Simulation summary

Calculations on the hafnium vanadium selenide HfVSe<sub>4</sub> in P2<sub>1</sub>/c with PBEsol yield a net magnetization of 0.17 μB/atom.

Calculations on the nickel oxide NiO in F-43m (in the unit cell of ZnO) with r2SCAN yield a net magnetization of 1.00 μB/atom.

With PBE, we obtain for Sc5Fe2In4 in Pbam a net magnetization of 0.17 μB/atom.

With r2SCAN, we obtain for VRb<sub>2</sub>OF<sub>5</sub> in Cmcm a net magnetization of 0.00 μB/atom.

Calculations on the iron nickel boride Fe<sub>3</sub>NiB<sub>4</sub> in Imm2 with PBEsol yield a net magnetization of 0.42 μB/atom.

With PBE, we obtain for the Fe-Co-Pt compound Fe<sub>4</sub>Co<sub>3</sub>Pt in P4/mmm a net magnetization of 2.14 μB/atom.

With PBE, we obtain for Fe<sub>2</sub>H<sub>3</sub>P<sub>3</sub>O<sub>9</sub> in P6<sub>3</sub>/m (remark: not the ground state) a net magnetization of 0.59 μB/atom.

With revTPSS, we obtain for V2Mn3CoGa2 in R3m (remark: doubtful) a net magnetization of 0.24 μB/atom.